{"formula": "Ba2Ca2BiPO", "sg": "I4mm", "xc": "HSE06", "calculated minimum direct energy gap [eV]": 0.87, "calculated Eg^SOC [eV]": 0.36, "calculated minimum vertical band gap in the presence of SOC [eV]": 0.36}
{"formula": "TlCuF5", "sg": "C2/c", "xc": "HSE06", "calculated minimum direct energy gap [eV]": 3.25, "calculated Eg^SOC [eV]": 3.24}
{"formula": "InVI2F", "sg": "P4/mmm", "xc": "HSE06", "calculated minimum direct energy gap [eV]": 0.91, "calculated Eg^SOC [eV]": 0.83}
{"formula": "Mn(SO4)Cl", "sg": "C2/c", "xc": "HSE06", "calculated minimum direct energy gap [eV]": 2.58}